Relaxed structures from a DFT study of a Ga vacancy near the interface of SiO2 on the polar faces of GaN

They can include metastable forms and reference structures, such as a clean host or a free molecule. Learned potentials proposed many of the starting structures, and made any amorphous part.

A periodic cell (Ga157H12N150O146Si66, charge +4, net moment 1 μB), relaxed in HSE06:
531
Lattice="11.0371 11.4701 0 -11.9201 11.4701 0 0.483 -0.349 25.1699" pbc="T T T"
N -9.177 8.857 0.448
N 2.285 8.864 0.418
N -3.028 7.213 0.504
N -3.462 18.682 0.52
N -6.889 11.119 0.613
N 4.582 11.138 0.585
N -2.105 4.196 0.7
N 3.212 5.743 0.726
N 0.102 6.492 0.704
N -6.073 8.019 0.689
N 5.405 8.018 0.711
N -2.535 15.654 0.708
N 5.799 16.365 0.742
N 2.777 17.215 0.716
N -0.322 17.955 0.719
N 0.995 3.476 0.843
N -0.781 9.572 0.821
N 1.437 11.942 0.841
N -5.68 16.353 0.767
N -1.209 21.042 0.826
N -1.17 1.206 0.906
N -3.765 10.355 0.853
N 7.716 10.368 0.869
N -10.036 11.938 0.857
N -1.614 12.667 0.908
N -4.725 13.397 0.905
N 6.749 13.42 0.893
N 0.563 14.948 0.853
N -7.82 14.192 0.965
N 3.661 14.209 0.958
Ga -3.475 5.445 1.248
Ga 1.855 7.083 1.222
Ga -1.242 7.746 1.234
Ga -7.407 9.353 1.211
Ga 4.044 9.381 1.155
Ga -3.903 16.898 1.22
Ga -1.652 19.214 1.227
Ga -0.368 4.753 1.343
Ga 4.984 6.199 1.347
Ga -4.288 8.551 1.312
Ga 7.205 8.562 1.291
Ga -10.446 10.095 1.308
Ga 1.01 10.106 1.294
Ga 6.299 11.613 1.343
Ga -8.207 12.351 1.341
Ga 3.261 12.376 1.323
Ga 1.441 18.541 1.254
Ga -2.508 2.448 1.423
Ga 2.747 3.99 1.403
Ga -5.167 11.581 1.377
Ga -2.946 13.903 1.431
Ga 2.316 15.48 1.425
Ga -0.796 16.217 1.355
Ga 4.55 17.684 1.361
Ga 0.558 1.711 1.489
Ga -2.033 10.898 1.483
Ga 9.468 10.908 1.466
Ga 0.114 13.183 1.486
Ga -6.051 14.641 1.504
Ga 5.427 14.676 1.514
N -3.43 5.505 3.25
N 1.867 7.068 3.223
N -1.246 7.788 3.235
N -7.398 9.325 3.222
N 4.047 9.36 3.169
N -3.853 16.958 3.238
N -1.66 19.257 3.237
N -0.343 4.733 3.314
N -4.302 8.543 3.274
N 7.192 8.552 3.309
N 1 10.087 3.265
N -5.18 11.594 3.349
N 6.289 11.621 3.321
N -8.252 12.366 3.337
N 3.218 12.382 3.316
N -0.78 16.204 3.327
N 4.534 17.738 3.309
N 1.45 18.526 3.251
N 0.572 21.547 3.284
N 0.575 1.683 3.421
N 2.746 3.966 3.352
N 4.964 6.254 3.352
N -2.075 10.855 3.413
N 9.43 10.863 3.406
N 0.129 13.16 3.415
N -2.98 13.913 3.397
N 8.501 13.917 3.388
N -6.065 14.65 3.434
N 5.413 14.678 3.433
N 2.314 15.462 3.365
Ga 5.354 8.109 3.752
Ga -2.119 4.254 3.946
Ga 3.128 5.763 3.851
Ga 0.086 6.536 3.879
Ga -2.989 7.269 3.92
Ga -6.075 8.057 3.91
Ga -9.135 8.822 3.922
Ga 2.314 8.838 3.898
Ga -0.753 9.55 3.927
Ga 7.642 10.396 3.871
Ga -6.945 11.08 3.949
Ga 4.521 11.115 3.926
Ga 1.457 11.86 3.946
Ga -5.576 16.431 3.89
Ga 2.77 17.25 3.937
Ga -0.312 17.997 3.891
Ga -3.379 18.704 3.85
Ga -1.176 21.022 3.933
Ga -1.196 1.191 4.008
Ga 0.974 3.478 3.979
Ga -5.174 5.013 3.964
Ga -3.853 10.315 3.955
Ga -10.017 11.851 3.954
Ga -1.637 12.64 4.01
Ga -4.734 13.359 4
Ga 6.735 13.4 3.991
Ga -7.853 14.146 3.985
Ga 3.629 14.166 3.985
Ga 0.557 14.949 3.985
Ga -2.535 15.7 3.953
N 5.375 8.093 5.805
N 0.987 3.466 5.924
N -2.117 4.248 5.909
N 3.174 5.758 5.858
N 0.111 6.526 5.868
N -2.986 7.281 5.89
N -6.066 8.056 5.89
N -9.143 8.834 5.895
N 2.332 8.829 5.864
N -0.742 9.561 5.887
N -3.854 10.327 5.919
N 7.629 10.357 5.898
N -6.947 11.095 5.924
N 4.537 11.105 5.894
N -10.035 11.852 5.921
N 1.446 11.855 5.908
N 6.723 13.394 5.939
N 3.625 14.173 5.943
N 0.546 14.938 5.924
N -2.566 15.723 5.925
N -5.616 16.472 5.915
N 5.853 16.481 5.918
N 2.775 17.24 5.891
N -0.331 18 5.884
N -3.417 18.729 5.887
N -1.191 21.027 5.907
Ga 4.95 6.281 5.996
Ga 7.176 8.563 6.009
N -1.643 12.637 5.966
N 9.833 12.634 5.972
N -4.761 13.395 5.952
N -7.852 14.173 5.958
Ga 0.587 1.672 6.543
Ga 2.731 3.98 6.534
Ga -0.348 4.737 6.513
Ga 1.87 7.062 6.469
Ga -1.23 7.801 6.514
Ga -2.075 10.818 6.528
Ga 9.417 10.828 6.528
Ga -5.176 11.59 6.55
Ga 6.283 11.623 6.539
Ga -8.279 12.357 6.549
Ga 3.196 12.379 6.543
Ga -2.986 13.912 6.521
Ga 8.485 13.933 6.524
Ga -6.079 14.676 6.538
Ga 5.401 14.702 6.535
Ga 2.302 15.472 6.545
Ga -0.771 16.202 6.515
Ga 1.464 18.513 6.494
Ga -1.644 19.267 6.525
Ga -3.439 5.517 6.576
Ga -4.304 8.548 6.554
Ga -7.375 9.311 6.562
Ga 4.059 9.359 6.576
Ga 0.996 10.091 6.561
Ga 0.148 13.145 6.55
Ga -3.873 16.971 6.575
Ga 4.533 17.748 6.558
Ga 0.569 21.552 6.571
N 1.925 7.051 8.41
N 1.481 18.522 8.429
N 0.611 1.661 8.512
N 2.717 4.004 8.493
N -0.339 4.715 8.468
N -3.453 5.51 8.545
N -1.233 7.806 8.476
N -4.293 8.554 8.523
N -7.365 9.316 8.543
N 4.066 9.377 8.487
N 0.999 10.088 8.541
N -2.055 10.803 8.482
N 9.425 10.795 8.496
N -5.171 11.595 8.515
N 6.311 11.616 8.512
N -8.284 12.378 8.511
N 3.197 12.391 8.497
N 0.159 13.139 8.512
N -3.012 13.909 8.46
N 8.473 13.919 8.462
N -6.09 14.718 8.51
N 5.39 14.713 8.489
N 2.267 15.489 8.491
N -0.782 16.189 8.47
N 4.538 17.746 8.527
N -1.691 19.27 8.501
N -3.914 16.973 8.578
N 0.551 21.556 8.56
N 6.773 8.392 8.843
N 5.777 7.898 8.88
Ga -1.193 1.204 9.009
Ga 0.1 6.536 8.988
Ga -1.642 12.617 9.003
Ga -0.247 17.976 9.007
Ga -2.121 4.229 9.119
Ga 2.359 8.822 9.121
Ga -6.944 11.119 9.125
Ga 4.514 11.118 9.114
Ga -4.744 13.354 9.133
Ga 6.698 13.467 9.127
Ga -7.884 14.181 9.093
Ga 3.599 14.207 9.057
Ga -2.485 15.616 9.137
Ga 1.892 20.267 9.143
Ga 0.928 3.435 9.192
Ga -2.985 7.285 9.189
Ga -6.026 8.025 9.198
Ga -0.738 9.546 9.2
Ga -3.806 10.323 9.156
Ga -10.016 11.855 9.234
Ga 1.465 11.863 9.211
Ga 0.547 14.916 9.186
Ga 5.814 16.467 9.233
Ga 2.776 17.242 9.175
Ga 2.874 5.701 9.29
Ga 7.734 10.672 9.296
Ga -1.172 21.012 9.253
Ga -3.177 18.528 9.377
Ga -5.408 16.181 9.457
N 0.25 6.518 10.853
N -1.688 12.648 10.877
N 9.792 12.641 10.886
N 3.546 14.235 10.941
N -0.238 17.988 10.87
N -7.929 14.22 10.972
N -2.114 4.207 11.054
N 3.269 5.769 11.1
N 2.384 8.789 11.07
N -3.733 10.362 11.1
N -6.946 11.144 11.108
N 4.538 11.152 11.099
N -4.797 13.424 11.076
N 6.683 13.423 11.074
N -2.572 15.678 11.07
N 2.781 17.236 11.099
N 1.932 20.27 11.09
N 0.902 3.429 11.213
N -2.964 7.269 11.162
N -5.992 8.048 11.214
N -0.683 9.48 11.244
N 7.744 10.372 11.153
N 0.448 14.893 11.206
N 5.777 16.426 11.243
N -3.398 18.733 11.247
N -9.997 11.874 11.287
N 1.491 11.875 11.271
N -5.682 16.398 11.332
N -1.132 20.948 11.287
Ga -7.345 9.328 11.48
Ga 4.097 9.374 11.506
Ga -0.38 4.852 11.612
Ga -0.803 16.305 11.62
Ga 0.431 1.568 11.723
Ga -1.13 7.593 11.672
Ga -1.939 10.901 11.675
Ga 9.571 10.922 11.74
Ga -5.114 11.603 11.696
Ga -8.18 12.489 11.749
Ga 3.298 12.53 11.732
Ga -0.01 13.03 11.711
Ga -2.987 13.859 11.667
Ga 8.48 13.897 11.658
Ga 5.272 14.602 11.731
Ga 2.711 3.963 11.82
Ga -3.46 5.454 11.764
Ga 1.89 7.033 11.799
N 5.484 8.068 11.751
Ga 6.319 11.663 11.753
Ga -6.21 14.514 11.816
Ga 2.275 15.468 11.791
Ga 1.465 18.469 11.784
Ga -1.515 19.065 11.779
Ga -4.207 8.614 11.882
Ga -10.36 10.03 11.943
Ga 1.094 10.042 11.914
Ga -3.862 16.896 11.879
Ga 7.348 8.652 12.015
Ga 4.475 17.737 11.962
Ga 4.901 6.199 12.087
O -0.847 6.069 13.04
O -1.312 17.526 13.067
O -0.941 11.819 13.159
O 10.523 11.839 13.195
O -7.052 13.521 13.24
O 4.469 13.505 13.192
H 2.763 4.033 13.342
H 1.742 6.859 13.307
H 2.277 15.383 13.317
H 1.177 18.424 13.287
O 6.203 11.197 13.447
O -5.259 11.342 13.438
O -2.949 13.48 13.425
O 8.492 13.467 13.411
O -3.271 5.302 13.541
O 1.547 9.737 13.63
O -3.714 16.761 13.639
O -4.091 8.962 13.661
O -9.999 9.783 13.681
O 7.578 8.96 13.771
O 4.346 17.857 13.773
O 4.802 6.271 13.884
Si -1.867 5.597 14.246
Si -2.075 12.405 14.249
Si 9.386 12.448 14.274
Si -2.282 17.044 14.312
Si -4.4 10.377 14.396
Si 7.119 10.365 14.471
O -2.958 11.122 14.701
O 8.507 11.184 14.775
Si 4.539 13.887 14.81
O -1.304 4.273 14.95
O 3.192 8.056 14.904
Si -6.964 13.902 14.858
O -5.848 15.097 14.904
O 5.639 15.093 14.87
O 2.693 19.525 14.897
Si -9.089 9.486 14.97
Si 2.41 9.475 14.956
O -7.913 10.615 14.977
O 3.576 10.611 14.98
O -1.709 15.711 14.965
Si 3.482 18.131 15.117
Si 3.92 6.649 15.204
O -1.858 6.844 15.267
O -8.418 14.408 15.331
O 3.09 14.372 15.317
O 2.381 16.93 15.288
O -2.273 18.289 15.329
O 2.785 5.491 15.377
O -0.885 1.723 15.465
O -1.318 13.14 15.462
O 0.985 3.512 15.724
O 6.128 10.234 15.746
O -5.358 10.265 15.704
O 5.013 12.649 15.714
O 0.574 14.929 15.695
O -6.51 12.664 15.762
Si 2.075 15.478 15.932
Si -0.584 3.241 15.962
Si 2.489 4.02 15.985
O -4.093 5.83 16.012
Si -6.735 11.071 16.001
Si 4.754 11.071 16.001
Si -0.989 14.652 15.957
O -4.541 17.315 16.059
Si -5.128 15.785 16.198
Si 6.345 15.779 16.168
O 1.523 9.54 16.281
O 1.093 21.037 16.317
Si -2.959 6.939 16.442
O -6.699 6.774 16.522
Si -3.391 18.409 16.488
O 4.778 6.771 16.599
O -3.291 8.512 16.664
O 8.201 8.514 16.695
O -3.989 14.778 16.719
O 7.466 14.761 16.712
O -0.979 9.85 16.85
O -1.414 21.325 16.87
O -6.286 15.903 17.323
O 5.184 15.916 17.288
O -1.139 3.375 17.485
Si -2.453 9.636 17.497
Si 0.491 9.573 17.503
Si 9.039 9.642 17.527
O -7.23 10.796 17.507
O 4.248 10.815 17.505
O -1.549 14.801 17.48
O 2.21 15.595 17.509
Si 0.056 21.053 17.53
O 2.658 4.087 17.559
O -3.361 10.96 17.684
O 8.13 10.965 17.707
Si 4.831 17.405 17.847
Si 5.281 5.911 17.91
O -2.36 6.449 17.859
O -2.795 17.924 17.903
Si -2.666 3.205 18.065
Si -3.077 14.659 18.066
O 0.536 8.15 18.294
O 0.097 19.627 18.313
O -10.58 10.788 18.548
O 0.911 10.78 18.515
O -4.871 6.434 18.664
O 6.618 6.4 18.725
O -3.334 13.273 18.824
O 8.141 13.287 18.834
Si 2.318 16.337 18.922
O 3.631 17.293 18.913
Si 2.754 4.85 18.963
O 4.079 5.79 18.97
O -2.09 9.187 19.013
O 9.4 9.194 19.042
Si -7.028 11.284 19.041
Si 4.455 11.287 19.042
Si -3.899 11.773 18.996
Si 7.585 11.784 19.013
O -3.138 4.36 19.102
Si -3.346 5.969 19.058
O -3.534 15.811 19.118
Si -3.768 17.415 19.098
O 1.467 5.791 19.21
O -5.487 11.735 19.154
O 5.998 11.73 19.162
O 1.025 17.263 19.209
O -7.916 12.617 19.305
O 3.573 12.621 19.302
Si 0.994 7.29 19.592
Si 0.563 18.76 19.603
O 2.474 15.12 19.948
O 2.895 3.643 20
O -7.437 10.036 20.017
O 4.043 10.032 20.008
Si 0.76 11.325 20.041
Si -10.719 11.319 20.079
O 2.269 8.037 20.241
O 1.652 1.386 20.3
O -3.316 11.072 20.34
O 1.208 12.865 20.256
Si -8.792 13.554 20.306
Si 2.685 13.565 20.283
O 1.84 19.502 20.253
O -2.88 6.627 20.447
Si -2.034 10.098 20.358
Si 9.444 10.104 20.388
O 8.168 11.083 20.359
O -0.77 11.092 20.477
O 10.71 11.09 20.526
O -3.306 18.074 20.487
O -0.245 7.128 20.645
O -0.676 18.608 20.663
Si -8.596 9.364 20.941
Si 2.874 9.369 20.926
O 1.694 10.465 21.034
O -9.783 10.451 21.06
Si -1.708 7.364 21.285
Si -2.136 18.835 21.305
O -1.989 8.948 21.477
O -2.445 20.414 21.501
O -7.964 13.658 21.689
O 3.489 13.669 21.68
O -6.553 11.519 22.338
O 4.92 11.536 22.317
O -8.228 8.931 22.474
O 3.24 8.935 22.462
O -1.824 6.754 22.813
Si -7.087 12.943 22.811
Si 4.379 12.96 22.798
O -2.248 18.233 22.838
O -5.747 8.959 23.415
O 5.724 8.967 23.442
O 4.929 4.488 23.516
O -0.416 4.582 23.543
O 1.116 7.647 23.506
O 4.489 15.971 23.492
O 0.691 19.114 23.53
O -1.709 2.229 23.629
O -3.115 4.423 23.642
O 2.329 5.049 23.575
O -5.886 13.713 23.596
O -2.156 13.702 23.627
O 5.58 13.723 23.585
O -0.857 16.061 23.553
O 1.892 16.504 23.567
O -4.51 6.563 23.655
O 6.975 6.564 23.668
Ga 5.6 10.717 23.749
O 0.672 12.672 23.746
O -3.553 15.907 23.68
O 1.125 1.184 23.751
O 4.28 6.917 23.822
O -3.167 8.636 23.836
Si 2.272 8.711 23.755
O -1.571 10.649 23.848
Ga -5.871 10.696 23.77
O -4.133 11.229 23.837
O 7.346 11.225 23.839
O 3.823 18.395 23.815
Si 1.86 20.166 23.778
Ga 0.753 5.9 23.899
Si -2.955 7.05 23.926
O 8.304 8.631 23.869
O -9.832 10.19 23.894
O 1.623 10.205 23.869
O 9.911 10.648 23.863
O 3.259 12.487 23.949
Ga 6.16 15.486 23.947
Ga 0.333 17.362 23.912
Si -3.389 18.515 23.937
Si -1.691 3.77 24.039
O -8.212 12.485 23.963
Si -2.122 15.237 24.048
Ga -5.315 15.468 23.95
Ga -0.622 0.897 24.086
Si 3.777 5.39 24.085
Si -5.745 7.558 24.084
Si 5.739 7.559 24.091
Ga -1.073 12.363 24.088
Si 3.338 16.861 24.083
Si 1.862 11.752 24.247
Si -3.037 10.165 24.251
Si 8.443 10.168 24.258
Si -9.603 11.74 24.261
H 1.48 3.065 24.991
H -0.361 9.35 24.977
H -4.266 13.006 25.05
H 7.205 13.051 25.038
H 1.055 14.545 25.001
H -0.772 20.815 24.98
H -7.249 13.853 25.12
H 4.235 13.885 25.114
